| crystal | space group | functional | L* value | CIELAB a* | CIELAB b* | metric chroma C*ab |
|---|---|---|---|---|---|---|
| tetragonal PtNi | P4/nmm | r²SCAN | 87 | 1 | 5 | 5 |
| La2Cd3Sn3 | Pmmm | r²SCAN | 86 | 1 | 5 | 5 |
| monoclinic SnMgP | C2/m | r2SCAN+rVV10 | 63 | 6 | -4 | 7 |
| monoclinic Zn4Ir2La3 | C2/m | r²SCAN | 76 | 3 | -2 | 3 |
| tetragonal AlGaRh4Fe2 | P4/mmm | r²SCAN | 79 | -1 | -2 | 2 |
| tetragonal SnFeSr2O6 | P4/mmm | r2SCAN+U | 48 | 7 | -9 | 11 |
| tetragonal Zn5ScCa4 | P4/mmm | r²SCAN | 75 | -2 | -3 | 4 |
| Pd8Ge2Te | C2/m | r²SCAN | 78 | 2 | 5 | 6 |